DFT results

[HSE06] HfFeIr2Co2Ga2 [P-4m2]: average DOS within approximately ±0.2 eV of the Fermi level = 0.194 states/eV per atom, spin polarization near the Fermi level = 99.56 %, maximum atom-resolved spin moment = 3.353 μ_B
[r²SCAN] monoclinic Pb2Sr3Ba3SbGe3 [No. 5], +2% biaxial strain parallel to (010), zero out-of-plane strain: average DOS within approximately ±0.4 eV of the Fermi level = 0.508 states/eV per atom, ΔE vs. the undeformed cell = 6.980 meV per atom, mean biaxial stress (tension positive) = 1.504 GPa